Simulation summary

## an O vacancy near the interface of amorphous SiO2 on amorphous InGaZnO4, 0.8 Å into the amorphous InGaZnO4 from interface 1
DFT-HSE06 results
remark: one site in one model; one charge is only metastable; the glass itself may hold the carrier; a lower structure may be missing; this method missed its lab check
+2/0 CTL referenced to the VBM of amorphous InGaZnO₄: 3.19 eV

## defect complex of an oxygen vacancy and an added nitrogen atom near the a-Al₂O₃/a-InGaZnO₄ heterointerface, 0.2 Å deep in a-InGaZnO₄, measured from interface 1
DFT-HSE06 results
remark: one site in one model; a metastable level; includes a wider rearrangement of the stack; this method missed its lab check
+3/+2 CTL referenced to the VBM of amorphous InGaZnO₄: 1.51 eV